First-principles data

r²SCAN with the RPA's correction run on Sc3RhZn2 [Cmmm], neutral Zn vacancy finished: zinc vacancy energy E_vac with the random-phase approximation (RPA) correction = 1.68 eV